{"compound": "tetragonal Co1 Rh1 Ta4", "space_group": "P4/mcc", "method": "HSE06", "DOS within ~0.4 eV of EF [states/eV per atom]": 0.616}
{"compound": "cubic Ba2 Bi1 O6 Sn1", "space_group": "Fm-3m", "method": "LAK", "DOS within ~0.4 eV of EF [states/eV per atom]": 0.105}
{"compound": "rhombohedral Ga1 Hf2 N1", "space_group": "R-3m", "system": "Ta substituting for Hf (Ta_Hf), 1 out of 14", "method": "r²SCAN", "DOS within ~0.4 eV of EF [states/eV per atom]": 0.337}
{"compound": "MgYAu2Zn2", "space_group": "P-3m1", "system": "Cd substituting for Zn, 1 in 12", "method": "HSE06", "DOS within ~0.4 eV of EF [states/eV per atom]": 0.370}
{"compound": "IrPtCuAl", "space_group": "F-43m", "system": "neutral Pt vacancy, 32-atom cell", "method": "PBEsol", "DOS within ~0.4 eV of EF [states/eV per atom]": 0.473}
{"compound": "ZrTiZnGa", "space_group": "I-4m2", "system": "Sc substituting for Zr, 1 in 8", "method": "r²SCAN", "DOS within ~0.4 eV of EF [states/eV per atom]": 0.725}
{"compound": "monoclinic Fe1 Ni4 Pt1", "space_group": "P2/m", "method": "HSE06", "DOS within ~0.4 eV of EF [states/eV per atom]": 0.322, "spin polarisation near the Fermi level [%]": -40.28, "largest local spin magnetic moment μ_spin [Bohr magnetons]": 3.581}
{"compound": "monoclinic Al5 As1 N4", "space_group": "Cm", "system": "Si substituting for Al (Si_Al) (next to 4 N), 1 out of 15", "method": "SOGGA", "DOS within ~0.4 eV of EF [states/eV per atom]": 0.093}
{"compound": "tetragonal Mo1 Nb6 Ru1", "space_group": "I4/mmm", "system": "Ir substituting for Ru (Ir_Ru), 1 out of 4", "method": "PBEsol", "DOS within ~0.4 eV of EF [states/eV per atom]": 0.700}
{"compound": "monoclinic N2 Zr3", "space_group": "C2/m", "method": "HSE12", "DOS within ~0.4 eV of EF [states/eV per atom]": 0.288}
{"compound": "orthorhombic Cr1 Ir5 Mo2", "space_group": "Amm2", "system": "neutral antisite Cr on the Mo sublattice (Cr_Mo) (next to 2 Cr, 8 Ir and 2 Mo), 32-atom simulation cell", "method": "MS0", "DOS within ~0.4 eV of EF [states/eV per atom]": 0.651}
{"compound": "WMo3N2", "space_group": "P-4m2", "system": "neutral Mo vacancy (site 2 of 3), 24-atom cell", "method": "PBEsol", "DOS within ~0.4 eV of EF [states/eV per atom]": 0.531}
{"compound": "triclinic Bi3 Ca2 Zn2", "space_group": "P-1", "method": "PBEsol", "DOS within ~0.4 eV of EF [states/eV per atom]": 0.185}
{"compound": "orthorhombic O1 Sc2 Zr1", "space_group": "Cmmm", "method": "r²SCAN", "DOS within ~0.4 eV of EF [states/eV per atom]": 0.845}
{"compound": "h-gallium telluride", "system": "Mn substituting for Te (Mn_Te), 1 out of 16", "method": "rVV10", "DOS within ~0.4 eV of EF [states/eV per atom]": 0.138, "spin polarisation near the Fermi level [%]": -5.63, "total magnetic moment per cell [Bohr magnetons]": 3.062, "largest local spin magnetic moment μ_spin [Bohr magnetons]": 3.661}
{"compound": "trigonal Al1 Mg6 Zn1", "space_group": "P3m1", "system": "neutral antisite Mg on the Zn sublattice (Mg_Zn), 72-atom simulation cell", "method": "r²SCAN", "DOS within ~0.4 eV of EF [states/eV per atom]": 0.370}
{"compound": "Mg6InAl", "space_group": "P4/mmm", "system": "Ag substituting for Mg (next to 2 Al, 2 In and 8 Mg), 16.7% Ag", "method": "HSEsol", "DOS within ~0.4 eV of EF [states/eV per atom]": 0.337}
{"compound": "monoclinic C7 Nb3 Ta2 Ti2", "space_group": "Cm", "system": "neutral antisite Ta on the Ti sublattice (Ta_Ti) (site 2 of 2), 42-atom simulation cell", "method": "r2SCAN+SOC", "DOS within ~0.4 eV of EF [states/eV per atom]": 0.318}
{"compound": "Fe2CoGa", "space_group": "P4/mmm", "method": "r2SCAN+rVV10", "DOS within ~0.4 eV of EF [states/eV per atom]": 0.518, "spin polarisation near the Fermi level [%]": -32.24, "largest local spin magnetic moment μ_spin [Bohr magnetons]": 2.765}
{"compound": "MgLa2VO6", "space_group": "R-3", "system": "neutral O vacancy, 30-atom cell", "method": "PBEsol", "DOS within ~0.4 eV of EF [states/eV per atom]": 0.334, "spin polarisation near the Fermi level [%]": 98.08, "total magnetic moment per cell [Bohr magnetons]": 5, "largest local spin magnetic moment μ_spin [Bohr magnetons]": 1.260}
{"compound": "orthorhombic Ge8 Si1 Sn3", "space_group": "Pmm2", "system": "In substituting for Sn (In_Sn) (next to 2 Si and 2 Sn), 1 out of 12", "method": "PBEsol", "DOS within ~0.4 eV of EF [states/eV per atom]": 0.110}
{"compound": "tetragonal P1 Pd4 Sb3 Sr2", "space_group": "P-4m2", "system": "Te substituting for P (Te_P), 1 out of 4", "method": "v2-sregTM", "DOS within ~0.4 eV of EF [states/eV per atom]": 0.476}
{"compound": "Cu3Ge", "space_group": "P63/mmc", "system": "Ag substituting for Cu, 1 in 18", "method": "LDA", "DOS within ~0.4 eV of EF [states/eV per atom]": 0.270}
{"compound": "hexagonal Ga2 Sr1 Zn3", "space_group": "P6/mmm", "system": "neutral Zn vacancy (V_Zn), 36-atom simulation cell", "method": "HSE06", "DOS within ~0.4 eV of EF [states/eV per atom]": 0.281}
{"compound": "tetragonal In5 Ir1 Zr1", "space_group": "P4/mmm", "method": "vdW-DF2", "DOS within ~0.4 eV of EF [states/eV per atom]": 0.455}
{"compound": "tetragonal Cr3 V2", "space_group": "I4/mmm", "system": "Sn substituting for vanadium (Sn_V), 1 out of 10", "method": "r²SCAN", "DOS within ~0.4 eV of EF [states/eV per atom]": 0.870}
{"compound": "rhombohedral Au1 Sb1 Sn2", "space_group": "R3m", "system": "neutral interstitial Sn (Sn_i), 28-atom simulation cell", "method": "PBEsol", "remark": "doubtful: the cell, or its vacuum, may be too small for this result", "DOS within ~0.4 eV of EF [states/eV per atom]": 0.452}
{"compound": "CsPd2F5", "space_group": "C2/m", "method": "PBEsol", "remark": "doubtful: it relaxed to a cell whose proportions differ from the given one's by over 8%", "DOS within ~0.4 eV of EF [states/eV per atom]": 0.527}
{"compound": "trigonal Ga3 N2 P1", "space_group": "P3m1", "system": "In substituting for Ga (In_Ga) (next to 1 N), 1 out of 12", "method": "r²SCAN", "DOS within ~0.4 eV of EF [states/eV per atom]": 0.069}
{"compound": "monoclinic La3 Pt8 Zn1", "space_group": "Cm", "system": "neutral Pt vacancy (V_Pt) (site 3 of 4), 36-atom simulation cell", "method": "PBEsol", "DOS within ~0.4 eV of EF [states/eV per atom]": 0.474}
{"compound": "TaIrCo6", "space_group": "P4/mmm", "system": "neutral Co vacancy (next to 8 Co and 4 Ir), 32-atom cell", "method": "EV93", "DOS within ~0.4 eV of EF [states/eV per atom]": 1.155, "spin polarisation near the Fermi level [%]": -38.37, "total magnetic moment per cell [Bohr magnetons]": 31.37, "largest local spin magnetic moment μ_spin [Bohr magnetons]": 1.718}
{"compound": "tetragonal B2 Hf1 Ni2", "space_group": "I4/mmm", "system": "neutral antisite B on the Ni sublattice (B_Ni), 25-atom simulation cell", "method": "r2SCAN+rVV10", "DOS within ~0.4 eV of EF [states/eV per atom]": 0.487}